Relaxed structures from a DFT study of Si on Ni's site at the 1/2⟨110⟩ edge dislocation in Ni (Fm-3m)

They can include metastable forms and reference structures, such as a clean host or a free molecule. Learned potentials proposed many of the starting structures, and made any amorphous part.

The defect in the perfect supercell (Ni287Si, net moment 182.2 μB), relaxed in RPBE with the first 48 atoms held:
288
Lattice="20.1097 0 0 10.0548 18.4719 0 0 0 8.7077" pbc="T T T"
Ni 5.027 6.157 0
Ni 7.541 6.157 0
Ni 10.055 6.157 0
Ni 12.569 6.157 0
Ni 8.798 2.052 0.726
Ni 16.339 8.21 0.726
Ni 18.853 8.21 0.726
Ni 21.367 8.21 0.726
Ni 18.853 14.367 0.726
Ni 7.541 4.105 1.451
Ni 10.055 4.105 1.451
Ni 17.596 10.262 1.451
Ni 20.11 10.262 1.451
Ni 8.798 0 2.177
Ni 6.284 6.157 2.177
Ni 8.798 6.157 2.177
Ni 11.312 6.157 2.177
Ni 18.853 12.315 2.177
Ni 15.082 8.21 2.903
Ni 17.596 8.21 2.903
Ni 20.11 8.21 2.903
Ni 22.623 8.21 2.903
Ni 8.798 4.105 3.628
Ni 18.853 10.262 3.628
Ni 5.027 6.157 4.354
Ni 7.541 6.157 4.354
Ni 10.055 6.157 4.354
Ni 12.569 6.157 4.354
Ni 8.798 2.052 5.08
Ni 16.339 8.21 5.08
Ni 18.853 8.21 5.08
Ni 21.367 8.21 5.08
Ni 18.853 14.367 5.08
Ni 7.541 4.105 5.805
Ni 10.055 4.105 5.805
Ni 17.596 10.262 5.805
Ni 20.11 10.262 5.805
Ni 8.798 0 6.531
Ni 6.284 6.157 6.531
Ni 8.798 6.157 6.531
Ni 11.312 6.157 6.531
Ni 18.853 12.315 6.531
Ni 15.082 8.21 7.257
Ni 17.596 8.21 7.257
Ni 20.11 8.21 7.257
Ni 22.623 8.21 7.257
Ni 8.798 4.105 7.982
Ni 18.853 10.262 7.982
Ni 2.51 -0.002 0.001
Ni 5.027 0 0.001
Ni 7.541 0 0
Ni 10.055 0 0
Ni 12.569 0 0
Ni 15.085 -0.002 0
Ni 15.082 6.157 0
Ni 17.596 6.157 0.001
Ni 20.11 6.157 0.001
Ni 22.623 6.157 0
Ni 15.082 12.315 0
Ni 17.596 12.315 0
Ni 20.11 12.315 0
Ni 22.624 12.315 0
Ni 18.853 2.05 0.725
Ni 1.257 2.053 0.726
Ni 3.77 2.052 0.726
Ni 6.284 2.052 0.726
Ni 11.312 2.052 0.726
Ni 13.826 2.052 0.726
Ni 16.339 2.053 0.727
Ni 6.284 8.21 0.725
Ni 8.798 8.21 0.725
Ni 11.312 8.21 0.726
Ni 13.825 8.21 0.726
Ni 23.88 8.21 0.726
Ni 8.797 14.38 0.716
Ni 11.317 14.363 0.729
Ni 13.825 14.368 0.725
Ni 16.339 14.367 0.726
Ni 21.367 14.367 0.726
Ni 23.881 14.368 0.724
Ni 26.389 14.363 0.729
Ni 10.046 16.42 1.438
Ni 27.659 16.42 1.437
Ni 2.513 4.104 1.451
Ni 5.027 4.104 1.452
Ni 12.569 4.105 1.451
Ni 15.083 4.104 1.451
Ni 17.596 4.105 1.451
Ni 20.109 4.105 1.451
Ni 7.541 10.263 1.45
Ni 10.055 10.263 1.451
Ni 12.568 10.262 1.451
Ni 15.082 10.262 1.451
Ni 22.624 10.262 1.451
Ni 25.137 10.262 1.451
Ni 12.565 16.42 1.451
Ni 15.082 16.42 1.452
Ni 17.596 16.419 1.452
Ni 20.11 16.42 1.451
Ni 22.624 16.42 1.451
Ni 25.141 16.42 1.451
Ni 1.255 -0.001 2.175
Ni 3.768 -0.001 2.177
Ni 6.284 0 2.177
Ni 11.312 0 2.177
Ni 13.828 -0.001 2.176
Ni 16.341 -0.001 2.175
Ni 18.852 0.004 2.186
Ni 3.77 6.156 2.177
Ni 13.826 6.156 2.177
Ni 16.339 6.158 2.178
Ni 18.853 6.156 2.178
Ni 21.366 6.157 2.177
Ni 8.798 12.315 2.177
Ni 11.31 12.315 2.177
Ni 13.825 12.315 2.177
Ni 16.339 12.315 2.177
Ni 21.367 12.315 2.177
Ni 23.881 12.315 2.176
Ni 26.396 12.315 2.177
Ni 2.513 2.052 2.903
Ni 5.027 2.052 2.903
Ni 7.541 2.052 2.903
Ni 10.055 2.052 2.903
Ni 12.569 2.052 2.903
Ni 15.083 2.052 2.903
Ni 17.595 2.052 2.902
Ni 20.11 2.052 2.902
Ni 5.027 8.21 2.902
Ni 7.541 8.21 2.902
Ni 10.055 8.21 2.902
Ni 12.569 8.21 2.903
Ni 10.054 14.37 2.9
Ni 12.568 14.368 2.904
Ni 15.082 14.367 2.903
Ni 17.596 14.367 2.903
Ni 20.11 14.367 2.903
Ni 22.624 14.367 2.903
Ni 25.138 14.368 2.903
Ni 27.652 14.37 2.9
Ni 3.77 4.104 3.629
Ni 6.284 4.104 3.628
Ni 11.312 4.104 3.628
Ni 13.826 4.104 3.629
Ni 16.34 4.104 3.629
Ni 18.853 4.104 3.629
Ni 21.366 4.104 3.629
Ni 6.285 10.263 3.628
Ni 8.798 10.264 3.627
Ni 11.311 10.263 3.628
Ni 13.825 10.262 3.628
Ni 16.339 10.263 3.628
Ni 21.367 10.263 3.628
Ni 23.88 10.263 3.628
Ni 11.312 16.419 3.628
Ni 13.825 16.419 3.629
Ni 16.339 16.419 3.628
Ni 18.853 16.419 3.628
Ni 21.367 16.42 3.628
Ni 23.88 16.419 3.628
Ni 26.393 16.419 3.628
Ni 28.908 16.419 3.628
Ni 2.512 -0.001 4.353
Ni 5.027 0 4.354
Ni 7.541 0 4.354
Ni 10.055 0 4.354
Ni 12.569 0 4.354
Ni 15.083 -0.001 4.353
Ni 15.082 6.157 4.354
Ni 17.596 6.158 4.354
Ni 20.11 6.157 4.355
Ni 22.623 6.157 4.354
Ni 7.54 12.315 4.355
Ni 10.055 12.315 4.355
Ni 12.568 12.315 4.354
Ni 15.082 12.315 4.354
Ni 17.596 12.315 4.354
Ni 20.11 12.315 4.354
Ni 22.624 12.315 4.354
Ni 25.137 12.315 4.354
Ni 10.054 18.469 4.356
Ni 27.651 18.469 4.356
Ni 1.255 2.052 5.08
Ni 3.77 2.051 5.08
Ni 6.284 2.052 5.08
Ni 11.312 2.052 5.08
Ni 13.826 2.052 5.08
Ni 16.341 2.052 5.08
Ni 18.853 2.052 5.079
Ni 6.284 8.21 5.079
Ni 8.798 8.211 5.079
Ni 11.312 8.21 5.079
Ni 13.825 8.211 5.08
Ni 23.881 8.211 5.08
Ni 8.798 14.363 5.071
Ni 11.31 14.369 5.081
Ni 13.823 14.368 5.081
Ni 16.339 14.367 5.08
Ni 21.367 14.367 5.08
Ni 23.883 14.368 5.08
Ni 26.396 14.368 5.081
Ni 2.514 4.105 5.806
Ni 5.027 4.104 5.805
Ni 12.569 4.104 5.805
Ni 15.083 4.105 5.806
Ni 17.596 4.105 5.806
Ni 20.11 4.104 5.806
Ni 7.542 10.262 5.805
Ni 10.054 10.262 5.805
Ni 12.568 10.263 5.805
Ni 15.082 10.262 5.805
Ni 22.623 10.263 5.805
Ni 25.138 10.264 5.805
Ni 10.046 16.419 5.819
Ni 12.565 16.419 5.806
Ni 15.082 16.419 5.805
Ni 17.596 16.419 5.805
Ni 20.11 16.42 5.805
Ni 22.624 16.419 5.805
Ni 25.14 16.419 5.805
Ni 27.659 16.42 5.818
Ni 1.262 0.005 6.528
Ni 3.77 -0.001 6.532
Ni 6.284 0 6.531
Ni 11.312 0 6.531
Ni 13.825 -0.001 6.532
Ni 16.333 0.004 6.527
Ni 3.77 6.158 6.531
Ni 13.826 6.157 6.531
Ni 16.34 6.157 6.531
Ni 18.853 6.157 6.531
Ni 21.366 6.157 6.531
Ni 8.798 12.317 6.532
Ni 11.312 12.314 6.53
Ni 13.825 12.315 6.531
Ni 16.339 12.315 6.531
Ni 21.367 12.315 6.531
Ni 23.88 12.315 6.531
Ni 26.394 12.314 6.53
Ni 28.907 18.459 6.54
Ni 17.598 2.05 7.258
Ni 20.108 2.05 7.258
Ni 2.513 2.052 7.258
Ni 5.027 2.052 7.257
Ni 7.541 2.052 7.257
Ni 10.055 2.052 7.257
Ni 12.569 2.052 7.257
Ni 15.083 2.052 7.258
Ni 5.027 8.21 7.257
Ni 7.541 8.21 7.256
Ni 10.055 8.21 7.256
Ni 12.568 8.21 7.257
Ni 10.047 14.38 7.26
Ni 12.566 14.369 7.256
Ni 15.082 14.367 7.257
Ni 17.596 14.367 7.257
Ni 20.11 14.367 7.257
Ni 22.624 14.367 7.256
Ni 25.14 14.369 7.256
Ni 27.659 14.381 7.26
Ni 3.77 4.104 7.982
Ni 6.284 4.105 7.982
Ni 11.312 4.105 7.982
Ni 13.826 4.104 7.982
Ni 16.34 4.105 7.982
Ni 18.853 4.103 7.982
Ni 21.366 4.104 7.982
Ni 6.285 10.263 7.982
Ni 8.798 10.264 7.982
Ni 11.311 10.262 7.982
Ni 13.825 10.263 7.982
Ni 16.339 10.262 7.982
Ni 21.367 10.263 7.982
Ni 23.881 10.263 7.982
Ni 11.295 16.419 7.982
Ni 13.825 16.419 7.982
Ni 16.337 16.419 7.982
Ni 18.853 16.419 7.982
Ni 21.368 16.42 7.982
Ni 23.881 16.42 7.982
Ni 26.41 16.42 7.982
Si 28.908 16.419 7.982
Ni 7.543 12.318 8.706
Ni 10.053 12.317 8.707
Ni 12.568 12.315 8.706
Ni 25.138 12.315 8.706
Ni 10.047 18.459 8.704
Ni 27.658 18.459 8.704
